[HSE06 + spin-orbit coupling] Na₃BiO₄ in P2/c, p-type carriers: thermoelectric power at 900 K and a carrier density of 1e+18 cm⁻³ = 828 μV K⁻¹, thermoelectric power at 900 K and a carrier density of 1e+19 cm⁻³ = 629 μV K⁻¹, thermoelectric power at 900 K and a carrier density of 1e+20 cm⁻³ = 432 μV K⁻¹, thermoelectric power at 900 K and a carrier density of 1e+21 cm⁻³ = 239 μV K⁻¹
[HSE06 + spin-orbit coupling] C2H10Ce2F10N2 in C2/c, electrons (remark: The electrons are so heavy that they may hop rather than move in bands, which the calculation assumes): thermoelectric power at 900 K and a carrier density of 1e+18 cm⁻³ = -907 μV K⁻¹, thermoelectric power at 900 K and a carrier density of 1e+19 cm⁻³ = -708 μV K⁻¹, thermoelectric power at 900 K and a carrier density of 1e+20 cm⁻³ = -510 μV K⁻¹, thermoelectric power at 900 K and a carrier density of 1e+21 cm⁻³ = -311 μV K⁻¹
[HSE06 + spin-orbit coupling] AlVO4 in P-1, electrons (remark: The electrons are so heavy that they may hop rather than move in bands, which the calculation assumes): thermoelectric power at 900 K and a carrier density of 1e+18 cm⁻³ = -878 μV K⁻¹, thermoelectric power at 900 K and a carrier density of 1e+19 cm⁻³ = -679 μV K⁻¹, thermoelectric power at 900 K and a carrier density of 1e+20 cm⁻³ = -481 μV K⁻¹, thermoelectric power at 900 K and a carrier density of 1e+21 cm⁻³ = -282 μV K⁻¹
[HSE06 + spin-orbit coupling] HgSbAs in R3m, electrons in the conduction band: thermoelectric power at 900 K and a carrier density of 1e+18 cm⁻³ = -45 μV K⁻¹, thermoelectric power at 900 K and a carrier density of 1e+19 cm⁻³ = -45 μV K⁻¹, thermoelectric power at 900 K and a carrier density of 1e+20 cm⁻³ = -47 μV K⁻¹, thermoelectric power at 900 K and a carrier density of 1e+21 cm⁻³ = -51 μV K⁻¹
[r²SCAN + spin-orbit coupling] YAgS₂ in P3m1, electrons in the conduction band: thermoelectric power at 900 K and a carrier density of 1e+18 cm⁻³ = -778 μV K⁻¹, thermoelectric power at 900 K and a carrier density of 1e+19 cm⁻³ = -579 μV K⁻¹, thermoelectric power at 900 K and a carrier density of 1e+20 cm⁻³ = -382 μV K⁻¹, thermoelectric power at 900 K and a carrier density of 1e+21 cm⁻³ = -195 μV K⁻¹
[r²SCAN + spin-orbit coupling] AgRhGeS₄ in Imma, p-type carriers (remark: The undoped crystal's own electrons and holes change the coefficient by 10 μV/K or more up to 10¹⁹ per cm³ at 900 K, and the second set's often at heavier doping and lower temperature too. Those values hang on the gap, and on giving electrons and holes the same relaxation time. r2SCAN usually makes a gap too narrow. HSE06 gives these bands a gap of 1.52 eV): thermoelectric power at 900 K and a carrier density of 1e+18 cm⁻³ = 239 μV K⁻¹, thermoelectric power at 900 K and a carrier density of 1e+19 cm⁻³ = 564 μV K⁻¹, thermoelectric power at 900 K and a carrier density of 1e+20 cm⁻³ = 379 μV K⁻¹, thermoelectric power at 900 K and a carrier density of 1e+21 cm⁻³ = 198 μV K⁻¹
[r²SCAN + spin-orbit coupling] Ag6SbAsS6 in R3, holes: thermoelectric power at 900 K and a carrier density of 1e+18 cm⁻³ = 572 μV K⁻¹, thermoelectric power at 900 K and a carrier density of 1e+19 cm⁻³ = 377 μV K⁻¹, thermoelectric power at 900 K and a carrier density of 1e+20 cm⁻³ = 191 μV K⁻¹, thermoelectric power at 900 K and a carrier density of 1e+21 cm⁻³ = 51 μV K⁻¹
[HSE06 + spin-orbit coupling] Ag3AsS4 in Pmn21, holes: thermoelectric power at 900 K and a carrier density of 1e+18 cm⁻³ = 738 μV K⁻¹, thermoelectric power at 900 K and a carrier density of 1e+19 cm⁻³ = 540 μV K⁻¹, thermoelectric power at 900 K and a carrier density of 1e+20 cm⁻³ = 345 μV K⁻¹, thermoelectric power at 900 K and a carrier density of 1e+21 cm⁻³ = 164 μV K⁻¹
[r²SCAN + spin-orbit coupling] Sn3S4 in R-3m, holes (remark: The undoped crystal's own electrons and holes change the coefficient by 10 μV/K or more up to 10²¹ per cm³ at 300 K, up to 10²¹ at 600 K and up to 10²¹ at 900 K, and the second set's often at heavier doping and lower temperature too. Those values hang on the overlap, and on giving electrons and holes the same relaxation time. r2SCAN can close a real gap. HSE06 gives these bands no gap): thermoelectric power at 900 K and a carrier density of 1e+18 cm⁻³ = 12 μV K⁻¹, thermoelectric power at 900 K and a carrier density of 1e+19 cm⁻³ = 12 μV K⁻¹, thermoelectric power at 900 K and a carrier density of 1e+20 cm⁻³ = 13 μV K⁻¹, thermoelectric power at 900 K and a carrier density of 1e+21 cm⁻³ = 21 μV K⁻¹
[r²SCAN + spin-orbit coupling] ErOF (erbium oxide fluoride) in R3̄m, p-type carriers: thermoelectric power at 900 K and a carrier density of 1e+18 cm⁻³ = 819 μV K⁻¹, thermoelectric power at 900 K and a carrier density of 1e+19 cm⁻³ = 620 μV K⁻¹, thermoelectric power at 900 K and a carrier density of 1e+20 cm⁻³ = 422 μV K⁻¹, thermoelectric power at 900 K and a carrier density of 1e+21 cm⁻³ = 224 μV K⁻¹
[HSE06 + spin-orbit coupling] Hg₂ZnTe₃ in Cc, electrons in the conduction band: thermoelectric power at 900 K and a carrier density of 1e+18 cm⁻³ = -193 μV K⁻¹, thermoelectric power at 900 K and a carrier density of 1e+19 cm⁻³ = -114 μV K⁻¹
[HSE06 + spin-orbit coupling] CaAs in P6̄2m, p-type carriers: thermoelectric power at 900 K and a carrier density of 1e+18 cm⁻³ = -190 μV K⁻¹, thermoelectric power at 900 K and a carrier density of 1e+19 cm⁻³ = -75 μV K⁻¹, thermoelectric power at 900 K and a carrier density of 1e+20 cm⁻³ = 175 μV K⁻¹, thermoelectric power at 900 K and a carrier density of 1e+21 cm⁻³ = 76 μV K⁻¹